rev-vdW-DF2 predicts that the band of the bend of OH bonded to Hf and Si (the lower in wavenumber of 2 such; one mode per cell) at the reacting site before the step Hf-O-H* + SiCl4 → Hf-O-SiCl3* + HCl (earlier: HfCl4 binds at O-H and loses Cl as HCl, then H2O replaces the grafted group's Cl with OH, releasing HCl (three times)) on (101) surface of α-cristobalite SiO2 with 4.9 Q³ silanols/nm² (1.6 nm² cell) (remark: not checked against measurements; less sure, as it couples to atoms that were held) has an absolute IR intensity A per cell (E-field perpendicular to the surface) of 27 km/mol.